Crystal, Space group, System, Theory, "ΔE‡(CH₄* dissociation, MLIP//MLIP) [eV]"
TbCoGe3, Cmmm, (131) surface, "PET-MAD (on structures that it relaxed, not DFT)", 0.60